Calculated properties

Task: estimate the GGA-PBEsol result for MgZnO2 (P3m1).
Answer: a 3.264 Å, c 10.29 Å, calculated density 4.258 g/cc, mean NN distance 1.973 Å and minimum atomic pair distance r_min 1.962 Å

Task: estimate the GGA-PBE result for the (010) surface of Ga4AlAs5 (Cm) (6.1 Å film).
Answer: EA 4.74 eV

Q: What does GGA-PBEsol give for V_{Ti}^{0} in tetragonal lead titanate (P4mm) (30-atom cell, from the pure elements) (remark: doubtful)?
A: The energy of formation is 12.08 eV.

Task: estimate the r²SCAN result for a (010) slab of Ge2BiSbTe5 (Cm) (6.1 Å film).
Answer: EA 3.67 eV

Q: What does GGA-PBEsol give for C_{N} (site 1 of 3) in Sc3In2N5 (R-3m) (6.67% C)?
A: The a is 3.244 Å, the c is 38.95 Å, the average distance from the dopant site to its 6 nearest neighbors is 2.274 Å and the per-atom volume change ΔV/V0 is 0.749 %.

Task: estimate the RPBE result for Sr2TiSnO6 (I4/m).
Answer: calculated largest gap near EF 2.780 eV and calculated energy gap between occupied and unoccupied states 2.780 eV

Q: What does GGA-PBEsol give for a neutral N vacancy (site 3 of 3) in Al5GaN6 (P31m) (36-atom cell)?
A: The average outward breathing displacement of the defect's nearest neighbours is -0.031 Å and the displacement d_max of the most displaced host atom is 0.057 Å.

Task: estimate the r²SCAN result for a (110) slab of CoAl7 (P2/m) (7.2 Å film).
Answer: electron work function 4.07 eV

Task: estimate the GGA-PBE result for a (11-20) slab of GaAlN2 (P3m1) (9.4 Å film).
Answer: ionisation energy 5.82 eV

Q: What does MACE-MPA-0 (machine-learned potential) give for a vanadium atom occupying a W lattice site in WMo2C3 (P-6m2) (1 in 4)?
A: The substitution energy E_sub is -0.34 eV.

Q: What does GGA-PBEsol give for Ru_{Al}^{0} in RuAl2 (I4/mmm) (27-atom cell, Al-rich) (remark: doubtful: it includes the strain energy of another functional's geometry)?
A: The energy of formation is 3.82 eV.

Q: What does PET-OMAD-S (machine-learned potential) give for a (001) slab of B11 ZrAg (13.1 Å film)?
A: The γ_surf is 2.31 J/m2.

Q: What does GGA-PBEsol give for a (11-20) slab of Ga2InAsSb2 (P3m1) (8.6 Å film)?
A: The calculated minimum direct band gap is 0.819 eV.

Task: estimate the r²SCAN result for Zn substituting for Al in C15 CaAl2 (Fd-3m) (1 in 16).
Answer: substitution energy E_sub 0.23 eV

Task: estimate the GGA-PBEsol result for the (001) surface of orthorhombic-I HfO2 (Pbca) (10.1 Å film).
Answer: calculated energy band gap 3.35 eV
In experiments on bulk HfO2 (phase not stated), the band gap is 5.65 eV (indirect).

Q: What does r²SCAN give for TaNb7C2N2 (Pm)?
A: The atomic volume is 13.9 Å³/atom.

Task: estimate the GGA-PBEsol result for a (100) slab of WMoO4 (Cmmm) (7.0 Å film).
Answer: electron work function 5.59 eV

Task: estimate the r²SCAN result for a film with its surfaces parallel to the (010) planes of CoNiSi2 (about 12 Å thick (on the ordered crystal's own axes), with Ir for the outermost Co).
Answer: electron work function 4.55 eV

Task: estimate the r²SCAN result for Hf_{Zr}^{0} in BaSrHfZrO6 (P4/mmm) (40-atom cell).
Answer: calculated largest gap near EF 3.940 eV and calculated energy gap between occupied and unoccupied states 3.940 eV

Task: estimate the RPBE result for V_{Mo}^{0} (site 1 of 2) in WMo3N4 (P-6m2) (32-atom cell, from the pure elements) (remark: doubtful: it includes the strain energy of another functional's geometry).
Answer: energy of formation 0.62 eV

Task: estimate the GGA-PBEsol result for Mo_{Hf} in HfZrW4 (F-43m) (1 in 4).
Answer: electronic density of states near the Fermi level (within about 0.4 eV) 0.507 states/eV per atom

Q: What does MACE-MPA-0 (machine-learned potential) give for S_{Mo}^{0} (next to 6 Te) in Mo2STe3 (P3m1) (24-atom cell, from the pure elements) (remark: doubtful: it includes the strain energy of another functional's geometry)?
A: The energy of formation is 2.18 eV.

Task: estimate the MACE-MPA-0+D3(BJ) (machine-learned potential) result for InAl3As4 (Cc).
Answer: atomic volume 24.0 Å³/atom

Task: estimate the GFN1-xTB (tight binding) result for V_{C}^{0} in diamond (carbon) (54-atom cell, from the pure elements).
Answer: energy of formation 7.35 eV
When C (graphite, P63/mmc) is measured, the vacancy formation energy is 7 eV.